compound	system	functional	remark	result
amorphous In-Ga-Zn oxide (In:Ga:Zn = 1:1:2)	Zn atom (bonded to 4 O; 2.96 Å from the defect) at an O vacancy holding one H (charge -1; as H on metal; the missing O was bonded to 2 In and 2 Zn; nearest metals In at 1.7 Å, Zn at 1.9 Å, Zn at 2.0 Å, Zn at 2.6 Å and Zn at 3.3 Å)	r2SCAN meta-GGA	such values missed their lab check; a learned potential made the glass; it may ionize in a larger cell; metals trap two of the electrons, and in HSE06 such forms are almost never as stable as charge +1; includes a lasting rearrangement of the glass	⁶⁷Zn quadrupole coupling C_Q (eQV_zz/h) 19.7 MHz; quadrupolar asymmetry parameter ηQ 0.72
bare tungsten(110)	reaction MoCl5 → MoCl4* + Cl* at a full inhibitor layer of methanesulfonic acid (bound by MeSO3H → CH3SO3* + ½ H2; 6.1 per nm²), 1.48 nm² periodic slab, gas held at 10 Pa	transition-state theory on rev-vdW-DF2//r2SCAN+rVV10	not checked against measurements; each molecule is taken to wait as the bound ion; from a constrained structure, not a true saddle; the adsorbed precursor is ionized, so this holds only at about one per cell; the final products' energy is unknown; with estimated vibrations	log10 of the net rate per site in s⁻¹ at 250 °C, for this reaction in the absence of competing ones -33.0; log10 of the net rate per site in s⁻¹ at 400 °C, for this reaction in the absence of competing ones -24.7; log10 of the net rate per site in s⁻¹ at 550 °C, for this reaction in the absence of competing ones -20.4
amorphous SiO₂ network averaging 1/6 OH group per Si atom (model stoichiometry Si₃₆O₇₅H₆)	one triplet O2 molecule, most stable site in a single supercell, center 2.9 Å from the nearest unperturbed host atom, shortest guest–host distance d(O–H) = 2.89 Å, static	r2SCAN+rVV10	the glass is a bond-switching model; the search can miss sites where the gas takes an electron or reacts	net Bader charge on the molecule -0.02 e; fraction of the free-molecule spin retained on the molecule 0.99; intramolecular bond length 1.225 Å; maximum displacement d_max of any glass atom 0.06 Å; deformation energy of the glass 0.01 eV
hydroxylated (101) face of α-cristobalite SiO₂ with 4.9 OH nm⁻² present as single silanols	band of the C-C stretch of CH bonded to two C and Hf (mixed with the skeletal bend at HfH bonded to five C, N and O; the lower in wavenumber of 2 such; one mode per cell) at the reacting site after the step O-Hf(C5H5)(NMe2)2* → O-HfH(C5H5)(NMe2)* + MeN=CH2 (earlier: HfCp(NMe2)3 binds at O-H and loses NMe2 as HNMe2), supercell cross-section 1.6 nm²	r2SCAN+rVV10	not checked against measurements; the product may have lower forms	infrared intensity per cell for polarization perpendicular to the surface 0.3 km/mol
the reaction CH2NC* → CHNC* + H* on Ru(0001)	-	optB88-vdW//rev-vdW-DF2	not checked against measurements	surface reaction energy ΔE, each adsorbate in its own cell 0.00 eV
unsupported 6-cation-layer HfO₂ (1̄11) slab cleaved from the monoclinic P21/c phase	no surface passivation, Gd incorporated on Hf sites of the uppermost cation layer, 2 per 44 Å² cell along with 1 oxygen vacancy	PBEsol on r2SCAN+rVV10 geometries	the same calculation in r2SCAN+rVV10 missed its lab check	ΔE_seg with respect to the film centre (negative favours segregation) -1.181 eV per Gd
SiHCl/NiSi₂(111) (Si-terminated)	-	optB88-vdW//rev-vdW-DF2	the same calculation in rev-vdW-DF2 missed its lab check	formation energy E_f with respect to gaseous SiH₄, HCl and H₂ -1.19 eV
gaseous AlCl(OMe)	name: chloro(methoxo)aluminium	binary-encounter-Bethe (BEB) theory on Hartree-Fock orbitals with an ωB97M-V threshold	not checked against measurements	total cross section for ionization by electron impact at 10 eV 0.234 Å²; total cross section for ionization by electron impact at 12 eV 0.525 Å²; total cross section for ionization by electron impact at 15 eV 1.61 Å²; total cross section for ionization by electron impact at 20 eV 3.88 Å²; total cross section for ionization by electron impact at 30 eV 7.06 Å²; total cross section for ionization by electron impact at 50 eV 9.62 Å²
a rearranged form of amorphous HfO2 with F, after replacing 0.8 O per nm² by 2 F each	1.20 nm² cell	r2SCAN+rVV10	from a provisional projection; one patch of a glass that a learned potential made	pre-modification mean ICOHP of intact back-bonds to F and O at surface Hf sites that receive 2 added F -4.58 eV; ⟨ICOHP⟩ after modification (intact back bonds to F and O, surface Hf with 2 added F) -4.56 eV
CHCHCHCCHCHO* on Ir(111)	-	rev-vdW-DF2	this method missed its lab check	formation energy E_f with respect to gaseous CH₄, H₂O and H₂ 5.58 eV
Cl⁺ fragment ion production via e⁻ + BCl₃ → BCl₂ + Cl⁺ + 2e⁻ in the gas phase	-	B2GP-PLYP-D3(BJ)//ωB97X-D3(BJ)	not checked against measurements	thermodynamic threshold energy at 0 K 17.89 eV
amorphous In-Ga-Zn-O (In:Ga:Zn = 1:4:1)	O atom (bonded to 2 In and 2 Ga; 3.13 Å from the defect) at interstitial H (charge -1; as a hydroxyl; nearest metals Ga at 2.4 Å, Ga at 2.5 Å, Ga at 2.9 Å, In at 3.1 Å and Ga at 3.3 Å)	LAK on r2SCAN geometries	such values missed their lab check; a learned potential made the glass; metals trap two of the electrons, and in HSE06 such forms are almost never as stable as charge +1	C_Q (e²qQ/h) of ¹⁷O 2.51 MHz